First-principles data

Calculations on hexagonal Hf2OSi in P63/mmc (under biaxial strain of +1.5% in the (0001) plane) with r2SCAN yield an atomic volume of 14.7 Å³/atom.
With SCAN, we obtain for W2SiGe3 in Amm2 an atomic volume of 14.4 Å³/atom.
Calculations on rhombohedral CdLaLuO6Si in R3 with PBEsol yield an elastic stiffness c13 of 88.27 GPa, an elastic stiffness c33 of 239.5 GPa, an elastic stiffness c44 of 45.75 GPa, a VRH Poisson's ratio of 0.335, a polycrystalline longitudinal sound velocity of 5.491 km/s and a shear sound speed (polycrystalline) of 2.736 km/s.
Calculations on CdZnSn2Sb4 in I-4 (at 4.5 GPa) with PET-OMat-S (machine-learned potential) (remark: without LO-TO splitting) yield an ω_max(Γ) of 209 cm⁻¹.